Simulation summary

free pair of neutral iron and barium atoms, lowest state found, referenced to the free atoms | scalar-relativistic ωB97M-V (remark: not checked against measurements) | interaction energy (0.3 Å apart): 8869.3 eV | interaction energy (0.35 Å apart): 5971.1 eV | interaction energy (0.4 Å apart): 4185.3 eV | interaction energy (0.45 Å apart): 2977.4 eV | interaction energy (0.5 Å apart): 2122.4 eV | interaction energy (0.6 Å apart): 1145.7 eV
polar o-phase (Pca21) Hf0.5Zr0.5O2 (011) film with 8 layers of metal ions and vacuum on both sides, polar axis c, Hf and Zr in alternate planes, at +3% biaxial strain, bare, faces named by its polarization as cut | HSE06 on r2SCAN+rVV10 geometries (remark: not checked against measurements) | energy of the equally strained crystal that it was cut from relative to the bulk monoclinic (P21/c) phase without strain: 128.1 meV per cation
the gas-phase oxidative addition IrH(CO)3 + HCl → IrH2Cl(CO)3 | transition-state theory with Eckart tunneling on CCSD(T)//ωB97X-D3(BJ) (remark: the same calculation in ωB97M-V missed its lab check on rates; may be far slower at low pressure; its basis overbinds saddles with such heavy atoms, so the barrier is probably too low) | log10 of the rate constant in cm³ molecule⁻¹ s⁻¹ (100 °C, high-pressure limit): -19.1 | log10 of the rate constant in cm³ molecule⁻¹ s⁻¹ (200 °C, high-pressure limit): -17.9 | log10 of the rate constant in cm³ molecule⁻¹ s⁻¹ (300 °C, high-pressure limit): -17.0 | log10 of the rate constant in cm³ molecule⁻¹ s⁻¹ (400 °C, high-pressure limit): -16.4
H-terminated Si(100)-(2×1) (one H per dimer atom), O atom (in C2HF3O2; bonded to H and C) of reacted CF3COOH (inserted into a surface Si-Si bond), θ = 0.85 nm⁻² | HSE06 ΔSCF on r2SCAN+rVV10 geometries (remark: other products may be lower) | core-level O 1s binding energy (from the vacuum level of the adsorbate-free surface, calibrated to one measured line): 537.98 eV
CH3NH(a) → CH3N(a) + H(a) on CoAl(110)-Al/Co | rev-vdW-DF2 (remark: not checked against measurements) | reaction energy (each species adsorbed separately): -0.80 eV
a-Al2O3 slab with 7.2 surface OH per nm², inhibitor layer of acetic acid (bound by AcOH + OH* → C2H3O2* + H2O), A = 1.11 nm² per cell | ωB97M-V//r2SCAN+rVV10 (remark: r2SCAN+rVV10 missed its lab check on layers' densities and losses; one patch of a glass that a learned potential made; the full layer is unfavourable at 200 °C and 100 Pa; the slab has a lower form) | reaction energy per added molecule (from 4.5 to 5.4 per nm²): 0.06 eV | reaction energy per added molecule (from 5.4 to 6.3 per nm²): 0.17 eV
Al(acac) adsorbed on Rh(211), acac: acetylacetonate | rev-vdW-DF2 | net Bader charge on the adsorbate: 0.85 e | work function change on adsorption (one adsorbate per 1.07 nm²): -0.79 eV | highest harmonic wavenumber of the adsorbate: 3063 cm-1
SiGe (F-43m) with N on 6.25% of the Ge sites (1.5×10²¹ cm⁻³), ordered alloy, periodic array of neutral dopants, at the undoped r2SCAN lattice, site symmetry 3m, no spin-orbit coupling | HSE06 on r2SCAN geometries (remark: not checked against measurements; another form is close in energy, and other methods may prefer it; other states lie between the host-like edges) | theoretical change in the band gap on doping (between the host-like band edges): 0.020 eV | theoretical gap between the doped cell's filled and empty bands (at the sampled k-points): 0.412 eV
rutile-structured TiO2 with Ti-site Sn substitution (4 in 8 f.u.), 1 SQS, zero stress, SG Cm, ideal rutile axes a ≤ b, single domain, 0 K, const. strain | r2SCAN+rVV10 with PBEsol's Born charges and ε∞ (remark: this method missed its lab check; the cell is polar, so this may be a frozen ferroelectric's response; undoped rutile TiO2 comes out much too soft) | mean static permittivity: 41.4 | static permittivity along a: 40.6 | static permittivity along b: 40.6 | static permittivity along c: 43.0
the gas-phase dissociative electron attachment e⁻ + GeF3Br → GeF2Br + F⁻ | PBE0-D3(BJ)//ωB97X-D3(BJ) (remark: not checked against measurements) | thermochemical threshold energy at 0 K: 1.76 eV
Ta(CH3O)2(NH3)_ad on N-term. ε-TaN(10-11) | rev-vdW-DF2 | net Bader charge on the adsorbate: 0.71 e | work function change on adsorption (one adsorbate per 1.12 nm²): -1.16 eV | highest harmonic wavenumber of the adsorbate: 3416 cm-1
regular Si-N bond near the interface of nitrided SiO2 on 4H-SiC(11-20), 0.8 Å into the 4H-SiC from interface 1, total charge 0, reaction: among the atoms of Si-N + H2O, a step that breaks Si-O and O-H and forms Si-O, Si-O and N-H | HSE06 (remark: one path at one site in one model; a more direct path may be much lower; not checked against measurements) | energy of the transition state relative to the neutral site alone and H2O in the gas: 2.14 eV
formation of the OH⁻ fragment ion from gas-phase HfF2(OH)⁻ by neutral loss of HfF2 | ωB97M-V//ωB97X-D3(BJ) (remark: not checked against measurements; the spin-orbit correction may lower a closed shell slightly too much) | dissociation energy at 0 K: 4.67 eV
amorphous oxide with a metal composition of In:Ga:Zn = 2:1:1, O atom (bonded to 2 In and 1 Ga at 1.80 to 2.21 Å), melt-quench model no. 5, without defects | r2SCAN (remark: such values missed their lab check; a learned potential made the glass) | quadrupole coupling C_Q of ¹⁷O: 5.09 MHz | field-gradient asymmetry η: 0.58
amorphous InGaZnO4 (cooled at 3 K/ps), In atom (neighbours O at 2.03, 2.17, 2.20, 2.28 and 2.42 Å; H at 1.80 Å; nearest metal Ga at 2.96 Å; 1.8 Å from the defect) at interstitial H (charge -1; as H on metal; nearest metals In at 1.8 Å, Zn at 1.9 Å, Zn at 2.1 Å, Zn at 2.3 Å and In at 3.2 Å) | LAK on r2SCAN geometries (remark: such values missed their lab check, which had only other elements; a learned potential made the glass; usually not the lowest form at this charge; includes a lasting rearrangement of the glass) | quadrupole coupling C_Q of ¹¹⁵In: -365 MHz | field-gradient asymmetry η: 0.60
amorphous oxide with a metal composition of In:Ga:Zn = 5:1:3, Ga atom (bonded to 4 O; 3.25 Å from the defect) at interstitial H (charge +1; as a hydroxyl; nearest metals Ga at 2.4 Å, Zn at 2.5 Å, Zn at 2.6 Å, Zn at 3.1 Å and Ga at 3.2 Å) | r2SCAN (remark: not checked against measurements; a learned potential made the glass; includes a lasting rearrangement of the glass; without the cell's charged background, about 0.2 eV higher per unit of positive charge; with the core hole its sign may differ) | initial-state Ga 1s binding-energy shift (relative to its element's mean in the defect-free film): 0.52 eV | initial-state Ga 1s binding-energy shift (relative to the same atom without the defect): -0.08 eV